Simulation summary

Fe3Ge in Pm-3m, Mg_Fe, 1 in 24
functional: PBEsol
lattice constant a: 3.597 Å
mean distance from the doped site to its 12 nearest neighbours: 2.598 Å
change in volume per atom: 1.139 %

CsYHgSe3(110) slab in Cmcm, 8.1 Å film
functional: HSE06
surface energy: 0.28 J/m2

Sn4Si4C3Ge5 in P1, Ga_Si (site 1 of 4), 1 in 8
functional: r2SCAN
lattice constant a: 3.769 Å
lattice constant b: 8.662 Å
lattice constant c: 10.17 Å
mean distance from the doped site to its 4 nearest neighbours: 2.341 Å
change in volume per atom: 0.525 %

LaZrCu(100) slab in Cmcm, 10.1 Å film
functional: vdW-DF
remark: doubtful: it includes the strain energy of another functional's geometry
surface energy: 1.13 J/m2

RuCoNiAl, (100) thin film, about 7 Å thick, with Ir for the outermost Al
functional: HSE06
remark: doubtful
work function: 4.67 eV

ordered Zr0.5Ti1.5Ru in P4/mmm, Mg_Ti (13-fold site), 1 in 12
functional: PET-MAD-S 1.6 (machine-learned potential)
substitution energy: 0.49 eV

TiMo3S2Te6 in Pm, Fe substituting for Mo (next to 2 S and 4 Te), 1 in 6
functional: LDA
remark: doubtful: it includes the strain energy of another functional's geometry
substitution energy: 1.73 eV

Ca6Sn2NF in I4/mmm, Ge_Sn, 1 in 6
functional: HSE06
calculated widest gap near the Fermi level: 0.633 eV
calculated gap between filled and empty levels: 0.633 eV